Computed values

crystal  system  theory  remark  result
methylated amorphous SiO2 (a model of SiOCH), with 2.8 Si-CH3 and 1.4 OH per nm²  reaction O-H* + SiH3Me → O-SiH2Me* + H2 (SiH3Me = methylsilane), 1.45 nm² cell  rev-vdW-DF2//r2SCAN+rVV10  r2SCAN+rVV10 missed its lab check on barriers; one patch of a glass that a learned potential made; the slab may have a lower form  activation barrier from the adsorbed state 1.63 eV; energy of the transition state with respect to the separated reactants 1.22 eV
H-covered Si(110)  reaction AsH3(g) + H* → AsH2* + H2(g) (exchange with a surface group; the two bonds swap partners) at a surface Si atom, 1.25 nm² cell  RPBE//r2SCAN+rVV10  not checked against measurements  activation energy from the adsorbed state 2.14 eV; ETS − E(separated reactants) 2.22 eV; reverse barrier from the adsorbed products 2.23 eV; energetic span δE, max(Ej − Ei) with state j after state i, desorption included 2.22 eV